First-principles data

- clean W(110), W atom (in C5O5W; bonded to 5 C, and to 3 W of the surface) of reacted W(CO)6 (split into C5O5W (on W) and CO (on W)), coverage 0.88 per nm²: r2SCAN ΔSCF on r2SCAN+rVV10 geometries (remark: its lab check passed, but had no case like this; other products may be lower; less sure for a transition metal in a compound) Fermi-referenced W 4f7/2 XPS binding energy calibrated to a single measured peak 31.10 eV, W 4f7/2 core-level shift with respect to the substrate line -0.29 eV, ΔBE_initial(W 4f7/2) vs. substrate peak -0.50 eV, final-state (screening) contribution to the W 4f7/2 binding energy shift from the substrate line 0.21 eV
- W(110)/m-HfO2(010)/W(110) stack with 5.6 extra O atoms per nm², W atom (bonded to 2 O at 2.04 to 2.21 Å, 1 N at 2.14 Å and 6 W at 2.69 to 3.25 Å; bonded to the added N; in the electrode's outer plane) at N on O's site (1.7 Å into the monoclinic HfO2(010) from the electrode's outer plane) in a stack: PBEsol ΔSCF on r2SCAN geometries (remark: atoms' shifts narrowly missed their lab check; one small model of the interface) XPS binding energy of W 4f7/2 with respect to the Fermi level, calibrated to a single experimental line 31.70 eV, ΔEB(W 4f) relative to the electrode-interior average without the defect 0.56 eV, W 4f initial-state shift with respect to the average binding energy in the electrode interior of the defect-free stack 0.69 eV, screening term of ΔBE(W 4f) vs. avg. BE inside the electrode without the defect -0.13 eV
- orthorhombic Hf0.5Zr0.5O2 between W(001) electrodes with 6.0 more O per nm², W atom (bonded to 13 W at 2.68 to 3.38 Å; 1.6 Å into the electrode from the electrode's outer plane that the polarization points away from) in a stack: LAK ΔSCF on r2SCAN geometries (remark: atoms' shifts narrowly missed their lab check; one small model of the interface; the stack has a lower, rebuilt form) XPS binding energy of W 4f7/2 with respect to the Fermi level, calibrated to a single experimental line 30.94 eV, EB(W 4f) − mean EB(W 4f, electrode interior) -0.10 eV
- gaseous tetrachlorooxotungsten (WOCl4), W atom (bonded to O and 4 Cl), isolated molecule: RPBE ΔSCF on r2SCAN+rVV10 geometries (remark: its lab check passed, but lacked some of these elements; its calibration, in a metal, may not carry over; functionals disagree widely; less sure for a transition metal in a compound) W 4f7/2 photoelectron peak position on a vacuum-referenced binding-energy scale calibrated with one experimental line 42.41 eV
- amorphous Al2O3 film with W(110) top and bottom electrodes and 6.2 × 10¹⁴ cm⁻² of extra oxygen, W atom (bonded to 3 O at 2.05 to 2.38 Å and 8 W at 2.63 to 3.29 Å; in the electrode's outer plane) in a stack: PBEsol ΔSCF on r2SCAN geometries (remark: atoms' shifts narrowly missed their lab check; one small model of the interface; the stack has a lower, rebuilt form) XPS binding energy of W 4f7/2 with respect to the Fermi level, calibrated to a single experimental line 31.69 eV, EB(W 4f) − mean EB(W 4f, electrode interior) 0.53 eV, initial-state (IS) term of the W 4f core-level shift (CLS) with the mean line inside the electrode set to zero 0.67 eV, final-state contribution to the W 4f core-level shift relative to the mean line inside the electrode -0.14 eV